DFT results

According to PBE, oxygen on the chlorine site in Cs2LiInCl6 (cesium lithium indium chloride) (space group No. 225) (doped with 8.33% oxygen) has a net magnetic moment of the simulation cell (spin only) of 1 μB and a largest local spin magnetic moment μ_spin of 0.943 μB.